DFT results

## Ge1 Ti1 Zr1 [P4/nmm, tetragonal]
HSE12s+SOC results
calculated E_gap: 0.00 eV

## Pt2Cu3Ni3 [Fmmm]
HSE06 results
remark: doubtful
heat of formation: -0.21 eV/atom

## RhAl [Cmme]
r2SCAN results
D(E) averaged from about 0.2 eV below to about 0.2 eV above E_F: 0.495 states/eV per atom

## Mg1 Pb1 Se3 Zn1 [P3m1, trigonal]
HSE06 results
volume per atom: 28.9 Å³ per atom

## Au2 Ti1 Zn1 [Fm-3m, cubic]
r2SCAN-L results
heat of formation: -0.31 eV/atom

## As1 Cd1 P1 Sn1 [I212121, orthorhombic]
rMS-RPBEl results
remark: doubtful: it includes the strain energy of another functional's geometry
heat of formation: -0.09 eV/atom

## Cu1 Mn2 Mo1 O6 [R3, rhombohedral]
MACE-MPA-0 (machine-learned potential) results
frequency of the lowest Γ-point optical mode (negative values denote imaginary frequencies): 99.53 cm-1

## Pb3 Se2 Sn2 Te3 [R3m, rhombohedral]
MACE-MPA-0 (machine-learned potential) results
volume per atom: 32.3 Å³ per atom